First-principles data

With r2SCAN, we obtain for an O atom (neighbours Ga at 1.88 Å (which has 4 O), Ga at 1.90 Å (4 O), Ga at 1.91 Å (4 O); 2.08 Å from the defect) at an O vacancy (charge +2; the missing O was bonded to 3 Ga; nearest metals Ga at 2.0 Å, Ga at 2.1 Å, Ga at 2.2 Å, In at 3.2 Å and Ga at 3.7 Å) in amorphous In-Ga-O with In:Ga = 1:2 (remark: not checked against measurements; a learned potential made the glass; includes a lasting rearrangement of the glass; without the cell's charged background, about 0.2 eV higher per unit of positive charge; with the core hole its sign may differ) an initial-state O 1s core-level shift (CLS) from the mean O binding energy in the defect-free film of 1.13 eV and a ΔEB(O 1s, initial state) with respect to the same site in the defect-free cell of 1.37 eV. Calculations on an O atom (neighbours In at 2.14 Å (which has 6 O), In at 2.16 Å (6 O), In at 2.16 Å (6 O), In at 2.20 Å (6 O)) in a-In₂O₃ (defect-free, quenched sample 5) with r2SCAN (remark: not checked against measurements; a learned potential made the glass) yield an initial-state O 1s core-level shift (CLS) from the mean O binding energy in the defect-free film of 0.34 eV.